Compound  Symmetry  System  Functional  Electron affinity (EA) [eV]
Cs2TlRuF6  Fm-3m  (110) surface, 13.0 Å film  r2SCAN+D3(BJ)-ATM  3.5